DFT results

Compound  Functional  Remark  Result
In adatom on Rh(100)  r²SCAN+rVV10  this method missed its lab check on barriers; the program warned about an electronic state  adatom migration barrier for hopping in the most favourable direction 0.551 eV
lone O adatom on an octahedrally coordinated (1T) PtSe2 monolayer  rev-vdW-DF2  the same calculation in r2SCAN+rVV10 missed its lab check on barriers  adatom migration barrier for hopping in the most favourable direction 1.112 eV
isolated Ti adatom on Cu(100) under 1.5% biaxial compressive strain  GGA-PBEsol  not checked against measurements  adatom migration barrier for hopping in the most favourable direction 0.529 eV
a single F adatom on monolayer 1T-PtS2  HSE06//r²SCAN+rVV10  the same calculation in r2SCAN+rVV10 missed its lab check on barriers  adatom migration barrier for hopping in the most favourable direction 0.894 eV
a single Co adatom on Ta(110) with Pt in a quarter of its top layer  RPBE  not checked against measurements; the added element's arrangement is assumed  adatom migration barrier for hopping in the most favourable direction 0.700 eV; Ea (exchange mechanism, adatom with surface atom) 0.654 eV
isolated Al adatom on Au(111) under 3% biaxial compressive strain  GGA-PBEsol  not checked against measurements  adatom migration barrier for hopping in the most favourable direction 0.109 eV; Ea (exchange mechanism, adatom with surface atom) 0.391 eV
isolated Co adatom on Pt(111) covered with 0.25 ML of C  RPBE  not checked against measurements; the added element's arrangement is assumed  adatom migration barrier for hopping in the most favourable direction 0.646 eV
Zr adatom on Ru(0001)  r²SCAN+rVV10  this method missed its lab check on barriers; the program warned about an electronic state  adatom migration barrier for hopping in the most favourable direction 0.398 eV
isolated Cl adatom on single-layer MoSe2  GGA-PBEsol  the same calculation in r2SCAN+rVV10 missed its lab check on barriers  adatom migration barrier for hopping in the most favourable direction 0.115 eV
lone Re adatom on an octahedrally coordinated (1T) SnS2 monolayer  HSE06//r²SCAN+rVV10  the same calculation in r2SCAN+rVV10 missed its lab check on barriers; the adatom is metastable, as it's lower once it enters or rearranges the surface; it may sink or react before it hops  adatom migration barrier for hopping in the most favourable direction 1.975 eV
F adatom on Hf(0001)  RPBE  the same calculation in r2SCAN+rVV10 missed its lab check on barriers; the program warned about an electronic state; the slab's magnetism may be an artefact  adatom migration barrier for hopping in the most favourable direction 0.349 eV